DFT results

A (11-20) slab of SrLaAsS (R3m) (8.6 Å thick) was studied in SCAN+rVV10, where its CBM depth below vacuum equals 2.63 eV. Within HISS, a (11-20) slab of LaAgSeTe (R-3m) (4.7 Å thick) is found to have a CBM depth below vacuum of 3.02 eV. A (010) slab of ordered Hg0.4Zn0.6S (Imm2) (9.9 Å thick) was studied in DFT-PBEsol, where its CBM depth below vacuum equals 4.30 eV. Within DFT (r2SCAN), a (010) slab of CaAl2O4 (P21/m) (9.4 Å thick) is found to have a CBM depth below vacuum of 0.97 eV. A (11-20) slab of SrCuP (P-6m2) (14.1 Å thick) was studied in DFT (r2SCAN), where its CBM depth below vacuum equals 2.93 eV. Within MS0, a (100) slab of CuGa2AsTe2 (I-4m2) (8.3 Å thick) is found to have a CBM depth below vacuum of 4.02 eV. A (010) slab of KCNS (Pbcm) (13.1 Å thick) was studied in vdW-DF-C09, where its CBM depth below vacuum equals 1.66 eV. A (110) slab of Pb3Sn2S4Se (I4mm) (11.7 Å thick) was studied in DFT (r2SCAN), where its CBM depth below vacuum equals 3.10 eV. Within HSEsol, a (100) slab of ordered Ga0.2Al0.8N (I-4) (10.4 Å thick) is found to have a CBM depth below vacuum of 4.69 eV. Within DFT-PBEsol, a (100) slab of ordered Sn0.5Ge0.5O2 (I41md) (9.8 Å thick) (remark: doubtful: the cell isn't fully relaxed) is found to have a CBM depth below vacuum of 6.39 eV. A (100) slab of Cs2TlSb (Imm2) (9.2 Å thick) was studied in DFT (r2SCAN), where its CBM depth below vacuum equals 0.96 eV. Within hybrid DFT (HSE06), a (100) slab of ordered In0.8Al0.2N (I-4m2) (5.1 Å thick) (remark: doubtful: the cells may differ in a second way, such as a distortion that only some of them made, so their differences needn't come from the stated change) is found to have a CBM depth below vacuum of 4.30 eV. Within r2SCAN+rVV10+SOC, a two-dimensional structure of 14H-PbI2 (4-layer-thick film) is found to have a CBM depth below vacuum of 4.41 eV. The (11-20) surface of CaAg2S2 (P-3m1) (10.3 Å film) was studied in N12-SX, where its CBM depth below vacuum equals 3.17 eV. The (010) surface of Mg2AgInS4 (Cm) (8.1 Å film) was studied in HSEsol, where its CBM depth below vacuum equals 3.86 eV. Within HISS, the (10-11) surface of WN2 (P6422) (7.9 Å film) is found to have a CBM depth below vacuum of 4.81 eV. A (010) slab of Ag2HgSiSeTe3 (Cm) (4.4 Å thick) was studied in DFT (r2SCAN), where its CBM depth below vacuum equals 3.65 eV. Within r2SCAN+rVV10, a (11-20) slab of La2CoMnO6 (R-3) (10.9 Å thick) is found to have a CBM depth below vacuum of 4.45 eV. The (11-20) surface of Al4AsSb3 (P3m1) (4.3 Å film) was studied in DFT-PBEsol, where its CBM depth below vacuum equals 3.84 eV. A (11-20) slab of Ga4AlP3As2 (R3m) (7.8 Å thick) was studied in DFT (r2SCAN), where its CBM depth below vacuum equals 4.07 eV. A (11-20) slab of MgPb2Sn2S5 (R3m) (8.0 Å thick) was studied in DFT-PBEsol, where its CBM depth below vacuum equals 3.33 eV. Within HSE06+D3(BJ), a two-dimensional structure of In2SSe2 (C2/m) (layer number N = 1) is found to have a CBM depth below vacuum of 4.27 eV. Within HISS, a (110) slab of Sc4GeO8 (C2/m) (8.9 Å thick) is found to have a CBM depth below vacuum of 1.35 eV. A (110) slab of Cu2HgSiSe2Te2 (Fmm2) (5.9 Å thick) was studied in hybrid DFT (HSE06) (remark: doubtful: this k-mesh is coarse for a metal), where its CBM depth below vacuum equals 5.04 eV.